Computed values

Within r²SCAN+rVV10, the band of the O-H stretch of OH bonded to Mg and Si (one mode per cell) at the reacting site after the step O-SiMe3* + MgCp2 → O-Mg(C5H5)* + Si(C5H5)Me3 (earlier: SiMe3(NMe2) binds at O-H and loses NMe2 as HNMe2) on α-cristobalite SiO2(101) with 4.9 single silanols per nm² (1.6 nm² cell) (remark: the product may have lower forms) is found to have a d_avg of the bonds involved in the stretching mode of 0.966 Å and a longitudinal interatomic force constant (Cartesian IFC) of the bond of 47.8 eV/Å².